Crystal & Symmetry & Method & Auxiliary-field quantum Monte Carlo correction to the cohesive energy [eV atom⁻¹] \\
\hline
TeO3 & R-3c & AFQMC on cohesion (against r2SCAN+rVV10) & -0.23 \\
Ruddlesden-Popper ZrBa$_2$O$_4$ & I4/mmm & AFQMC on cohesion (against r2SCAN) & -0.03 \\